First-principles data

Ir in Fm-3m, in shear on (001) along [100], other stresses relaxed / r2SCAN (remark: past the first instability in r2SCAN) / interatomic distance of the Ir-Ir neighbours stretched most by the load at 12.2% strain in shear: 2.932 angstrom / interatomic distance of the Ir-Ir neighbours stretched most by the load at 14% strain in shear: 2.972 angstrom / interatomic distance of the Ir-Ir neighbours stretched most by the load at 15.8% strain in shear: 3.015 angstrom / interatomic distance of the Ir-Ir neighbours stretched most by the load at 17.5% strain in shear: 3.060 angstrom